Compound & Space group & Case & Theory & Remark & Result \\
\hline
orthorhombic SrZnHf₂N₄ & Cmcm & - & HSE06 hybrid DFT & - & electronic permittivity 7.11; refractive index 2.67; birefringence 0.159; reflectance below the gap 0.207; electronic polarisability 16.6 Å³ per formula unit \\
pyrargyrite Ag₃SbS₃ & - & conduction-band electrons & r2SCAN with spin–orbit coupling & The undoped crystal's own electrons and holes change the coefficient by 10 μV/K or more up to 10¹⁸ per cm³ at 900 K, and the second set's often at heavier doping and lower temperature too. Those values hang on the gap, and on giving electrons and holes the same relaxation time. r2SCAN usually makes a gap too narrow. HSE06 gives these bands a gap of 1.44 eV & highest power factor over relaxation time (with a coefficient of at least 100 microvolt per K, 300 K) 13 ×10¹⁰ W/(m K² s) \\
cubic Tl₃TaSe₄ & I4̄3m & p-type transport & r2SCAN with spin–orbit coupling & - & Seebeck coefficient at 300 K (doping 1e+18 per cm³) 658 μV/K; Seebeck coefficient at 300 K (doping 1e+19 per cm³) 460 μV/K; Seebeck coefficient at 300 K (doping 1e+20 per cm³) 265 μV/K; Seebeck coefficient at 300 K (doping 1e+21 per cm³) 98 μV/K \\
rhombohedral LuCuO₂ & R3̄m & 300 K & r2SCAN meta-GGA & - & frequency below which heat is carried (50%) 46 cm-1; frequency below which heat is carried (90%) 123 cm-1 \\
monoclinic Sr₅Cr₂N₆ & C2/c & 600 K & r2SCAN meta-GGA & - & cubic forces at classical thermal displacements percent of harmonic 21; four phonon percent of heat carrying phonons scattering 23; tunnelling percent of conductivity 48 \\
tetragonal Mg₂Rh & I4/mmm & - & r2SCAN meta-GGA & - & phonon energy below which half of the resistivity at 77 K lies 12 meV \\
tetragonal LiBO₂ & - & - & r2SCAN meta-GGA & signs depend on the cell's orientation & ions' part of the Pockels coefficient (r63) 1.37 pm/V; ions' part of the Pockels coefficient (r41) 0.41 pm/V \\
herderite (CaBe(PO₄)F) & - & 600 K & r2SCAN meta-GGA & - & lattice thermal conductivity 2.4 W/(m K); isotopically pure lattice thermal conductivity 2.4 W/(m K); lattice thermal conductivity in 100 nm grains 2.2 W/(m K); lattice thermal diffusivity 0.74 mm²/s; isochoric heat capacity 3.23 MJ/(m³ K); heat capacity weighted anharmonic linewidth percent of frequency 3.3 \\
monoclinic ScSbS₃ & P2₁/m & - & HSE06 with spin–orbit coupling & - & undoped Seebeck coefficient (best conducting, 600 K) -644 μV/K; undoped Seebeck coefficient (best conducting, 900 K) -410 μV/K; undoped Seebeck coefficient (second, 600 K) 700 μV/K; undoped Seebeck coefficient (second, 900 K) 485 μV/K; undoped Seebeck coefficient (third, 600 K) 950 μV/K; undoped Seebeck coefficient (third, 900 K) 680 μV/K \\
Au2O3 & Fdd2 & - & r2SCAN with spin–orbit coupling & The undoped crystal's own electrons and holes change the coefficient by 10 μV/K or more up to 10¹⁸ per cm³ at 900 K, and the second set's often at heavier doping and lower temperature too. Those values hang on the gap, and on giving electrons and holes the same relaxation time. r2SCAN usually makes a gap too narrow. HSE06 gives these bands a gap of 2.47 eV & undoped conductivity over relaxation time (a, 900 K) 0.0071 ×10¹⁸ per Ω m s; undoped conductivity over relaxation time (b, 900 K) 0.0054 ×10¹⁸ per Ω m s; undoped conductivity over relaxation time (c, 900 K) 0.0056 ×10¹⁸ per Ω m s \\
stannite Cu2ZnSiTe4 & I-42m & - & r2SCAN+rVV10 & - & thermal expansion at 300 K (a) 8.4 ppm/K; thermal expansion at 300 K (b) 8.4 ppm/K; thermal expansion at 300 K (c) 10.5 ppm/K \\
monoclinic TlSbP₂S₆ & P2₁ & - & r2SCAN+rVV10 and r2SCAN & - & elastic constant (C46) 3.1 GPa \\
orthorhombic Ca₃Ni₂Ga₂ & Pbcm & - & r2SCAN meta-GGA & - & volume 21 Å³ per atom \\
cubic AuAlCr₄S₈ & F4̄3m & - & r2SCAN meta-GGA & - & mean phonon frequency (Au) 62 cm-1; mean phonon frequency (Al) 307 cm-1; mean phonon frequency (Cr) 232 cm-1; mean phonon frequency (S) 278 cm-1 \\
trigonal Li₂CeP₂ & P3̄m1 & - & r2SCAN meta-GGA & - & volume 20 Å³ per atom \\
skippenite (Bi₂TeSe₂) & R3̄m & 300 K & r2SCAN+rVV10 & - & median speed (heat carriers along the worst direction) 0.85 km/s; median lifetime (heat carriers along the worst direction) 54 ps \\
monoclinic NaBe₂(BO₃)F₂ & C2 & - & r2SCAN meta-GGA & - & largest electrons' part of the Pockels coefficient 0.47 pm/V \\
monoclinic KPrSiSe₄ & P2₁ & 300 K & r2SCAN+rVV10 & - & cubic forces at classical thermal displacements percent of harmonic 19; four phonon percent of heat carrying phonons scattering 10; tunnelling percent of conductivity 18 \\
rhombohedral Ba₇Ti(BO₃)₆ & R3̄ & - & r2SCAN meta-GGA & without LO-TO splitting & top optical phonon 1317 cm⁻¹ \\
tetragonal Ag₂IrF₆ & P4₂/mnm & - & r2SCAN meta-GGA & has imaginary modes; without LO-TO splitting & top optical phonon 570 cm⁻¹ \\
triclinic CuFeP₂O₇ & P1 & - & PBEsol+U & - & elastic constant (C11) 222 GPa; elastic constant (C12) 82.1 GPa; elastic constant (C13) 100 GPa; elastic constant (C22) 209 GPa; elastic constant (C23) 123 GPa; elastic constant (C33) 219 GPa \\
orthorhombic KGeON & Pca2₁ & - & r2SCAN meta-GGA & signs depend on the cell's orientation & piezoelectric strain coefficient (d15) 0.6 pC/N; piezoelectric strain coefficient (d24) -2.5 pC/N; piezoelectric strain coefficient (d31) 0.8 pC/N; piezoelectric strain coefficient (d32) -2.0 pC/N; piezoelectric strain coefficient (d33) 0.7 pC/N \\
tetragonal HfNi₄P₂ & P4₂/mnm & - & r2SCAN meta-GGA & - & rms displacement along one axis at 298 K (Hf) 0.067 Å; rms displacement along one axis at 298 K (Ni) 0.071 Å; rms displacement along one axis at 298 K (P) 0.066 Å \\
RbV5S8 & Cm & at 600 K & r2SCAN meta-GGA & - & frequency below which heat is carried (50%) 54 cm-1; frequency below which heat is carried (90%) 149 cm-1 \\
monoclinic ordered CuGaTe₀.₅Se₁.₅ & C2 & conduction-band electrons & HSE06 with spin–orbit coupling & - & highest power factor over relaxation time (300 K) 1.3 ×10¹⁰ W/(m K² s); highest power factor over relaxation time (600 K) 4.1 ×10¹⁰ W/(m K² s); highest power factor over relaxation time (900 K) 12 ×10¹⁰ W/(m K² s) \\
AlAsS3 & C2/m & electrons & HSE06 with spin–orbit coupling & - & Seebeck coefficient at 600 K (doping 1e+18 per cm³) -633 μV/K; Seebeck coefficient at 600 K (doping 1e+19 per cm³) -435 μV/K; Seebeck coefficient at 600 K (doping 1e+20 per cm³) -240 μV/K; Seebeck coefficient at 600 K (doping 1e+21 per cm³) -73 μV/K \\
chalcopyrite BeGeAs₂ & - & conduction-band electrons & HSE06 with spin–orbit coupling & - & Seebeck coefficient at 900 K (doping 1e+18 per cm³) -609 μV/K; Seebeck coefficient at 900 K (doping 1e+19 per cm³) -415 μV/K; Seebeck coefficient at 900 K (doping 1e+20 per cm³) -236 μV/K; Seebeck coefficient at 900 K (doping 1e+21 per cm³) -130 μV/K \\
cubic RhAsTe & P2₁3 & p-type transport & HSE06 with spin–orbit coupling & - & highest power factor over relaxation time (300 K) 23 ×10¹⁰ W/(m K² s); highest power factor over relaxation time (600 K) 66 ×10¹⁰ W/(m K² s); highest power factor over relaxation time (900 K) 100 ×10¹⁰ W/(m K² s) \\
trigonal PbAs₂O₆ & P3̄1m & p-type transport & HSE06 with spin–orbit coupling & - & highest power factor over relaxation time (with a coefficient of at least 100 microvolt per K, 600 K) 23 ×10¹⁰ W/(m K² s) \\
Eu(CH3ON)2(HCO2)3 & C2 & - & r2SCAN meta-GGA & without LO-TO splitting & top optical phonon 3544 cm⁻¹ \\
Mg3Fe2O7 & Cmc21 & at 300 K & r2SCAN+U & - & lattice thermal conductivity 3.8 W/(m K); isotopically pure lattice thermal conductivity 3.9 W/(m K); lattice thermal conductivity in 100 nm grains 3.1 W/(m K); lattice thermal diffusivity 1.2 mm²/s; isochoric heat capacity 3.22 MJ/(m³ K); heat capacity weighted anharmonic linewidth percent of frequency 2.5 \\
rhombohedral CoGa(BO₃)₂ & R3̄ & - & r2SCAN+U & - & rms displacement along one axis at 0 K (Co) 0.032 Å; rms displacement along one axis at 0 K (Ga) 0.035 Å; rms displacement along one axis at 0 K (B) 0.049 Å; rms displacement along one axis at 0 K (O) 0.049 Å \\